dihafnium sulfide (P63/mmc, hexagonal), Cl replacing S, 1 in every 8 substituted
functional: PBE
lattice constant a: 3.369 Å
lattice constant c: 11.88 Å
mean distance from the doped site to its 6 nearest neighbours: 2.692 Å
change in volume per atom: 0.041 %

delafossite LuAgO2, Pb replacing Ag, 1 in every 7 substituted
functional: PBEsol
lattice constant a: 3.386 Å
lattice constant c: 18.86 Å
mean distance from the doped site to its 2 nearest neighbours: 2.349 Å
change in volume per atom: 1.254 %

lanthanum zirconate pyrochlore, N replacing O (next to 4 La), 1 in every 28 substituted
functional: PBE
lattice constant a: 10.87 Å
mean distance from the doped site to its 4 nearest neighbours: 2.363 Å
change in volume per atom: 0.280 %

Ge2Si5C (Pm)
functional: PBE
lattice constant a: 6.466 Å
lattice constant b: 3.708 Å
lattice constant c: 6.508 Å

zinc germanium nitride (P3m1, trigonal), Bi replacing Zn, 25% Bi doping
functional: r2SCAN
lattice constant a: 3.250 Å
lattice constant c: 5.603 Å
mean distance from the doped site to its 4 nearest neighbours: 2.280 Å
change in volume per atom: 10.07 %

Al3AsSb2 (Cm, monoclinic)
functional: r2SCAN
lattice constant a: 7.360 Å
lattice constant b: 12.76 Å
lattice constant c: 4.254 Å

MnCuCdAl (P4mm)
functional: PBEsol
lattice constant a: 2.833 Å
lattice constant c: 7.105 Å
density: 7.508 g/cm³
mean distance to the nearest neighbour: 2.608 Å
shortest distance between two atoms: 2.543 Å

Zn4GeSi3N8 (P-4, tetragonal), B replacing Zn (site 3 of 3), 1 in every 8 substituted
functional: r2SCAN
lattice constant a: 4.422 Å
lattice constant c: 8.329 Å
mean distance from the doped site to its 4 nearest neighbours: 1.648 Å
change in volume per atom: -3.166 %

FeAl2B6 (C2/m, monoclinic)
functional: PBEsol
lattice constant a: 8.113 Å
lattice constant b: 2.966 Å
lattice constant c: 6.103 Å

tin(IV) selenide, Ga replacing Sn in a sheet, 1 in every 12 substituted
functional: PBEsol
lattice constant a: 3.764 Å
height between the outermost atoms: 3.215 Å
mean distance from the doped site to its 6 nearest neighbours: 2.620 Å
change in area per atom: -1.788 %

tin carbide (P3m1, trigonal), N replacing C (site 1 of 5), 6.67% N doping
functional: PBE
lattice constant a: 3.601 Å
lattice constant c: 14.71 Å
mean distance from the doped site to its 4 nearest neighbours: 2.228 Å
change in volume per atom: 0.480 %

Ga5AlSb6 (P3m1, trigonal), Si replacing Sb (site 6 of 6), 1 in every 18 substituted
functional: r2SCAN
lattice constant a: 4.322 Å
lattice constant c: 21.13 Å
mean distance from the doped site to its 4 nearest neighbours: 2.429 Å
change in volume per atom: -1.580 %

rhombohedral antimony, substitutional Pb atom, 3.12% Pb-doped, under -1% (0001) epitaxial strain
functional: PBEsol
lattice constant a: 4.281 Å
lattice constant c: 11.22 Å
mean distance from the doped site to its 6 nearest neighbours: 3.134 Å
change in volume per atom: 0.506 %

ZrSnS3Se (P3m1), P substituting for S (site 2 of 3), 1 in 12
functional: r2SCAN+D3(BJ)
lattice constant a: 3.691 Å
lattice constant c: 12.05 Å
mean distance from the doped site to its 3 nearest neighbours: 2.579 Å
change in volume per atom: 0.236 %

NbWMo2S8 (Pmm2, orthorhombic), Sb replacing Mo (site 1 of 2), 1 in every 4 substituted
functional: rev-vdW-DF2
lattice constant a: 3.284 Å
lattice constant b: 12.25 Å
lattice constant c: 5.651 Å
mean distance from the doped site to its 6 nearest neighbours: 2.589 Å
change in volume per atom: 4.425 %

silver monoxide (P42/mmc, tetragonal), S replacing O, 1 in every 16 substituted
functional: PBE
lattice constant a: 3.322 Å
lattice constant c: 5.610 Å
mean distance from the doped site to its 4 nearest neighbours: 2.354 Å
change in volume per atom: 2.690 %

Ga3PO7 (R3m, rhombohedral)
functional: PBE
lattice constant a: 8.013 Å
lattice constant c: 6.825 Å
experimental value: a = 7.885, c = 6.727 Å (trigonal)

AlB4As5 (R3m)
functional: PBEsol
lattice constant a: 3.473 Å
lattice constant c: 43.79 Å
density: 4.846 g/cm³
mean distance to the nearest neighbour: 2.101 Å
shortest distance between two atoms: 2.068 Å

NaLaScNbO6 (C2/m)
functional: PBEsol
lattice constant a: 7.893 Å
lattice constant b: 7.992 Å
lattice constant c: 7.987 Å

Hf3Ta2C5 (Immm)
functional: PBEsol
lattice constant a: 3.204 Å
lattice constant b: 4.547 Å
lattice constant c: 16.08 Å

TaNbW2S8 (P1, triclinic)
functional: PBE+D3(BJ)
lattice constant a: 3.231 Å
lattice constant b: 5.609 Å
lattice constant c: 12.39 Å

TaWSe4 (P-6m2, hexagonal)
functional: PBE+D3(BJ)
lattice constant a: 3.351 Å
lattice constant c: 12.68 Å

CeTiS2 (R-3m, rhombohedral)
functional: PBEsol
lattice constant a: 3.734 Å
lattice constant c: 17.87 Å
density: 5.821 g/cm³
mean distance to the nearest neighbour: 2.565 Å
shortest distance between two atoms: 2.503 Å

ordered AlP0.5As0.5 (Pm, monoclinic)
functional: PBE
lattice constant a: 6.881 Å
lattice constant b: 3.973 Å
lattice constant c: 9.725 Å

tungsten disulphide, Br replacing S in a sheet, 1 in every 24 substituted
functional: PBEsol
lattice constant a: 3.148 Å
height between the outermost atoms: 3.466 Å
mean distance from the doped site to its 3 nearest neighbours: 2.647 Å
change in area per atom: 0.155 %

HfZrS4 (P-3m1)
functional: PBE+D3(BJ)
lattice constant a: 3.617 Å
lattice constant c: 22.95 Å

Sn6Ge3Si5 (Cm, monoclinic)
functional: r2SCAN
lattice constant a: 18.51 Å
lattice constant b: 4.210 Å
lattice constant c: 10.24 Å
β of the conventional cell: 111.8 °

Mo4S7Se (P3m1), As substituting for S (site 3 of 7), 14.3% As
functional: r2SCAN+D3(BJ)
lattice constant a: 3.182 Å
lattice constant c: 25.03 Å
mean distance from the doped site to its 3 nearest neighbours: 2.617 Å
change in volume per atom: 0.691 %

ordered W0.75Mo0.25Se2 (P-6m2, hexagonal), I replacing Se (site 1 of 4), 1 in every 24 substituted
functional: PBE+D3(BJ)
lattice constant a: 3.281 Å
lattice constant c: 25.73 Å
mean distance from the doped site to its 3 nearest neighbours: 2.774 Å
change in volume per atom: 1.108 %

lanthanum hexaboride (Pm-3m, cubic), Zr replacing La, 1 in every 4 substituted
functional: r2SCAN
lattice constant a: 4.140 Å
mean distance from the doped site to its 24 nearest neighbours: 3.092 Å
change in volume per atom: -0.942 %

TiVO4 (Cmmm, orthorhombic)
functional: PBE
lattice constant a: 6.518 Å
lattice constant b: 6.578 Å
lattice constant c: 2.906 Å
density: 4.340 g/cm³
mean distance to the nearest neighbour: 1.937 Å
shortest distance between two atoms: 1.928 Å

alpha-titanium aluminum carbide 312, P replacing C, 25% P doping
functional: PBE
lattice constant a: 3.129 Å
lattice constant c: 19.25 Å
mean distance from the doped site to its 6 nearest neighbours: 2.436 Å
change in volume per atom: 6.531 %